Calculated properties

Task: estimate the PW91 result for MnTe (manganese telluride) (Fm-3m) (spins ferromagnetic).
Answer: N(E) within ~0.4 eV of EF 0.769 states/eV per atom, spin polarization P close to the Fermi level -38.03 % and maximum atom-resolved spin moment 3.912 Bohr magnetons
Experiment gives MnTe (NiAs type, P63/mmc) an ordered moment of 5 μB (for Mn).

Task: estimate the DFT-LDA result for NiFeP2Cl2 (Pm) (at 6 GPa).
Answer: average volume per atom 14 Å³ per atom

Task: estimate the revPBE result for ordered Ta0.5Nb0.5Fe2In (R-3m) (+2.4% biaxial strain in the (0001) plane, other dimensions held).
Answer: computed band gap Eg 0.0 eV

Task: estimate the PET-OMat-S (machine-learned potential) result for Ti2Mo2C3 (R3m).
Answer: VRH shear modulus G 91.51 GPa, VRH Young's modulus 240.4 GPa, C11 415.5 GPa, C12 142.2 GPa, C13 125.6 GPa and C33 330.4 GPa